crystal; symmetry; case; method; remark; result
ordered Sn₀.₅Ge₀.₅; No. 12; under an applied pressure of 6 GPa; HSE06 hybrid DFT; -; calculated band-gap energy 0.52 eV
Sc₈CoIr; No. 2; -; GGA-PBEsol; -; bulk modulus B0 68 GPa
strontium trisulfide; No. 41; -; r²SCAN+D3(BJ); -; lowest q = 0 optical phonon frequency ν_opt (minus sign if imaginary) 40.18 cm⁻¹
MgHg5S2Te4; P3m1; -; MACE-MPA-0 (machine-learned potential); -; "Voigt–Reuss–Hill shear modulus 13.95 GPa; Young's modulus E in the Hill approximation 37.13 GPa; elastic stiffness constant C11 60.73 GPa; elastic stiffness constant C12 28.98 GPa; elastic stiffness constant C13 21.09 GPa; elastic stiffness constant C33 66.25 GPa"
vanadium pentasulfide; No. 11; under biaxial strain of +1% in the (001) plane; rVV10; doubtful: the gap is so narrow that the bands may be crossed or inverted; calculated band-gap energy 0.06 eV
YSc₂InN₄; No. 65; under biaxial strain of +1% in the (001) plane; GGA-PBEsol; -; lowest q = 0 optical phonon frequency ν_opt (minus sign if imaginary) 106.9 cm⁻¹
CdSrBiAsO₆; No. 146; -; HSE06 hybrid DFT; -; volume per atom 13.1 Å3/atom
In5N4P; R3m; -; GFN1-xTB (tight binding); -; "Voigt–Reuss–Hill shear modulus 25.44 GPa; Young's modulus E in the Hill approximation 68.08 GPa; elastic stiffness constant C11 104.9 GPa; elastic stiffness constant C12 52.20 GPa; elastic stiffness constant C13 49.95 GPa; elastic stiffness constant C33 118.3 GPa"